Computed values

model SiOCH: methylated a-SiO$_2$, 2.8 Si-CH$_3$ nm⁻², 1.4 OH nm⁻², reaction O-H* + Ta(NMe2)5 → O-Ta(NMe2)4* + HNMe2 (Ta(NMe2)5 = pentakis(dimethylamido)tantalum), A = 1.45 nm² per cell | rev-vdW-DF2//r2SCAN+rVV10 (remark: r2SCAN+rVV10 missed its lab check on barriers; one patch of a glass that a learned potential made; the slab may have a lower form) | reaction barrier from the adsorbed state: 0.06 eV | E$_{TS}$ relative to the separated reactants: -0.80 eV
Si(111) slab whose topmost Si atoms each carry one H, reaction Si-H* + MgCp2 → Si-Mg(C5H5)* + CpH (ligand exchange on a hydrogen-ended surface), in-plane supercell area of 1.15 nm² | HSE06-D3(BJ)//r2SCAN+rVV10 (remark: not checked against measurements) | reaction barrier with respect to the adsorbed initial state: 1.48 eV | TS energy relative to isolated reactants: 0.99 eV | reverse barrier from the adsorbed products: 1.02 eV | overall kinetic barrier (largest E$_{later}$ − E$_{earlier}$ over all pairs of states, counting desorption): 1.48 eV